DFT results

| Compound | Symmetry | Case | Theory | Remark | Result |
|---|---|---|---|---|---|
| TiSiC2 | P3m1 | B substituting for Si, 1 in 9 | AM05 | doubtful | total magnetic moment per cell 0.000 μ_B; maximum atom-resolved spin moment 0.000 μ_B |
| LaMnF$_{5}$ | C2/c | Cr on the Mn site, 1 in 4 | GGA-PBEsol | not the ground state | total magnetic moment per cell 19 μ_B; maximum atom-resolved spin moment 4.266 μ_B |
| monoclinic TiCaP2O8 | C2/m, no. 12 | neutral phosphorus self-interstitial, 36-site supercell | GGA-PBEsol | - | total magnetic moment per cell 1 μ_B; maximum atom-resolved spin moment 0.350 μ_B |
| scheelite-type LuVO4 | I41/a | Er substituting for V, 1 in 8 | GGA-PBEsol | - | total magnetic moment per cell 5 μ_B; maximum atom-resolved spin moment 3.098 μ_B |
| Ga4AlP4As | I-4m2 | neutral Al-on-P antisite (next to 2 Al and 2 Ga), 50-atom cell | r²SCAN | - | total magnetic moment per cell 2 μ_B; maximum atom-resolved spin moment 0.283 μ_B |
| trigonal silver fulminate (AgNCO) | R-3 | P on the O site, 1 in 6 | HSE | doubtful | total magnetic moment per cell 0.000 μ_B; maximum atom-resolved spin moment 0.000 μ_B |
| Mo$_{3}$VSe$_{4}$Te$_{4}$ | P3m1 | neutral Mo-site vacancy (site 1 of 3), 36-atom cell | r²SCAN+rVV10 | - | total magnetic moment per cell 3.006 μ_B; maximum atom-resolved spin moment 1.115 μ_B |
| Ba$_{3}$NiO$_{4}$ | R-3c | Al on the Ni site, 1 in 4 | r²SCAN+rVV10 | - | total magnetic moment per cell 5 μ_B; maximum atom-resolved spin moment 1.304 μ_B |
| stannite Cu$_{2}$CdGeSe$_{4}$ | I-42m | Sb on the Cd site, 1 in 5 | LDA | doubtful: the moment doesn't fit the electron count, so bands are partly filled on this k-mesh | total magnetic moment per cell 0.898 μ_B; maximum atom-resolved spin moment 0.297 μ_B |
| Pt$_{2}$Al$_{3}$ | P-3m1 | vanadium on the Al site (11-fold site), 1 in 27 | r²SCAN | doubtful | total magnetic moment per cell 2.08 μ_B; maximum atom-resolved spin moment 1.899 μ_B |
| In$_{6}$AlP$_{6}$As | R3m | neutral P-site vacancy (site 2 of 6), 42-atom cell | HSE | doubtful | total magnetic moment per cell 1 μ_B |
| TiPtSi | Pnma | neutral Li interstitial, 24-atom cell | HSE | doubtful | total magnetic moment per cell 0.000 μ_B; maximum atom-resolved spin moment 0.001 μ_B |
| Ba2CdPoO6 | Fm-3m | P substituting for Po, 1 in 4 | AM05 | - | total magnetic moment per cell 1.074 μ_B; maximum atom-resolved spin moment 0.153 μ_B |
| perovskite KTaO$_{3}$ | - | Ag on the Ta site, 12.5% Ag | WC | doubtful | total magnetic moment per cell 0.385 μ_B; maximum atom-resolved spin moment 0.136 μ_B |
| rhombohedral BiFeO$_{3}$ | R3c | K on the Bi site, 1 in 8 | mBJ | - | total magnetic moment per cell 2 μ_B; maximum atom-resolved spin moment 3.998 μ_B |
| Y3RuO7 | C2221 | Ir substituting for Ru, 1 in 4 | MS0 | not the ground state | total magnetic moment per cell 11 μ_B; maximum atom-resolved spin moment 2.084 μ_B |
| cubic IrAgCs2Cl6 | Fm-3m, no. 225 | neutral cesium monovacancy, 30-site supercell | vdW-DF | - | total magnetic moment per cell 0.999 μ_B; maximum atom-resolved spin moment 0.260 μ_B |
| Ga8TeSe7 | P1 | Cl substituting for Se (site 3 of 7), 1 in 14 | HISS | doubtful | total magnetic moment per cell 0.500 μ_B; maximum atom-resolved spin moment 0.074 μ_B |
| LaTa3O9 | Pnma | neutral Ta-on-La antisite, 52-atom cell | optB88-vdW | doubtful: the moment doesn't fit the electron count, so bands are partly filled on this k-mesh | total magnetic moment per cell 1.049 μ_B; maximum atom-resolved spin moment 0.789 μ_B |
| AcSCl | F-43m | Se on the Cl site, 1 in 16 | GGA-PBEsol | - | total magnetic moment per cell 1 μ_B; maximum atom-resolved spin moment 0.348 μ_B |
| Sc4InGa3N8 | P3m1 | neutral Sc vacancy (site 4 of 4), 48-atom cell | r²SCAN+D3(BJ) | - | total magnetic moment per cell 3 μ_B; maximum atom-resolved spin moment 0.696 μ_B |
| Zn$_{2}$In$_{2}$S$_{5}$ | R3m | P on the S site (next to 1 Zn), 1 in 20 | rev-vdW-DF2 | doubtful: the moment doesn't fit the electron count, so bands are partly filled on this k-mesh | total magnetic moment per cell 0.569 μ_B; maximum atom-resolved spin moment 0.113 μ_B |
| Cd3HgSe4 | Pm | P substituting for Se (site 3 of 4), 6.25% P | HLE17 | doubtful | total magnetic moment per cell 0.234 μ_B; maximum atom-resolved spin moment 0.053 μ_B |
| Ga$_{2}$Al$_{3}$BN$_{6}$ | R3 | Hg on the Ga site (site 2 of 2), 1 in 8 | GGA-PBEsol | - | total magnetic moment per cell 1 μ_B; maximum atom-resolved spin moment 0.107 μ_B |